DFT results

According to r²SCAN, monoclinic WMgO$_4$ (space group P2/c) has an average Mg vibrational frequency ω$_{av}$ of 321 cm^-1, an average W vibrational frequency ω$_{av}$ of 199 cm^-1 and an average O vibrational frequency ω$_{av}$ of 480 cm^-1.